crystal & system & method & remark & result \\
\hline
a-HfO2 (6.7 OH/nm²) & S atom (bonded to H and C, and to Hf of the surface) of intact adsorbed EtSH, adsorbed at a surface density of 0.84 × 10¹⁴ per cm² & HSE06 ΔSCF on r²SCAN+rVV10 geometries & not checked against measurements; one small patch, and a learned potential made the glass & S 2p3/2 binding energy shift vs. S bound to H and C in gaseous EtSH -0.82 eV \\
bare RuAl (110) substrate & S atom (bonded to 2 O, and to 2 Ru of the surface) of intact adsorbed SO2, adsorbed at a surface density of 1.00 × 10¹⁴ per cm² & PBEsol ΔSCF on r²SCAN+rVV10 geometries & not checked against measurements & sulfur 2p3/2 core-electron binding energy shift (ΔCEBE) from S bonded to 2 O in gaseous SO2, after addition of the work function of the surface without adsorbate -4.83 eV \\
O(2×2)/Ru(0001) surface with hcp-site O at 1/4 ML coverage & S atom (bonded to H and C, and to Ru of the surface; donating an H bond to O) of intact adsorbed BuSH, adsorbed at a surface density of 0.99 × 10¹⁴ per cm² & RPBE ΔSCF on r²SCAN+rVV10 geometries & not checked against measurements & core-level S 2p3/2 binding-energy shift (relative to S bonded to H and C in gaseous BuSH, after adding the adsorbate-free surface's work function) -0.66 eV \\
pristine iridium (111) substrate & S atom (bonded to 2 O, and to 2 Ir of the surface) of intact adsorbed SO2, adsorbed at a surface density of 0.98 × 10¹⁴ per cm² & r²SCAN ΔSCF on r²SCAN+rVV10 geometries & not checked against measurements & sulfur 2p3/2 core-electron binding energy shift (ΔCEBE) from S bonded to 2 O in gaseous SO2, after addition of the work function of the surface without adsorbate -4.03 eV; sulfur 2p3/2 chemical shift (initial-state part, relative to sulfur bonded to 2 O in SO2 vapour, after adding the work function of the surface without adsorbates) 0.30 eV; screening contribution to the S 2p3/2 binding energy shift with respect to S bound to 2 O in gaseous SO2, with the work function of the adsorbate-free surface added -4.33 eV \\
pristine rhodium (111) substrate & S atom (in C2H5S; bonded to C, and to 3 Rh of the surface) of reacted EtSH (split into C2H5S (on Rh) and H (on Rh)), adsorbed at a surface density of 1.01 × 10¹⁴ per cm² & PBEsol ΔSCF on r²SCAN+rVV10 geometries & not checked against measurements; other products may be lower & core-level S 2p3/2 binding-energy shift (relative to S bonded to H and C in gaseous EtSH, after adding the adsorbate-free surface's work function) -0.94 eV \\
hydroxylated α-cristobalite SiO2(101) (single silanols, 4.9 OH/nm²) & S atom (in CH3O3S; bonded to 3 O and C) of the adsorbed product of the step OH* + MeSO3H → O3SMe* + H2O, adsorbed at a surface density of 0.61 × 10¹⁴ per cm² & r²SCAN ΔSCF on r²SCAN+rVV10 geometries & not checked against measurements; the product may have lower forms & S 2p3/2 core-electron binding energy shift (ΔCEBE) from S attached to 3 O and one C in gaseous MsOH -0.03 eV; initial-state part of the S 2p3/2 shift (relative to S bonded to 3 O and C in gaseous MeSO3H) 0.86 eV; final-state (screening) part of the S 2p3/2 shift (relative to S bonded to 3 O and C in gaseous MeSO3H) -0.89 eV \\
pristine copper (111) substrate & S atom (bonded to 2 H, and to Cu of the surface) of intact adsorbed H2S, adsorbed at a surface density of 1.14 × 10¹⁴ per cm² & PBEsol ΔSCF on r²SCAN+rVV10 geometries & not checked against measurements & sulfur 2p3/2 core-electron binding energy shift (ΔCEBE) from S bonded to 2 H in gaseous H2S, after addition of the work function of the surface without adsorbate -1.36 eV \\
bare Si(100), with buckled dimers (p(2×2)) & S atom (bonded to H and C, and to Si of the surface) of intact adsorbed BuSH, coverage 0.85 per nm² & PBEsol ΔSCF on r²SCAN+rVV10 geometries & not checked against measurements & core-level S 2p3/2 binding-energy shift (relative to S bonded to H and C in gaseous BuSH) 0.16 eV \\